Simulation summary

We ran PBEsol on the band of the O-H stretch of weakly hydrogen-bonded OH bonded to Si (the lower in wavenumber of 2 such; one mode per cell) at the reacting site before the step O-H* + RuCp2 → O-Ru(C5H5)* + CpH on (101) surface of α-cristobalite SiO₂ with 4.9 Q³ silanols/nm² (1.6 nm² cell) (remark: such values missed their lab check in r2SCAN+rVV10) and found that its harmonic wavenumber is 3493 cm-1.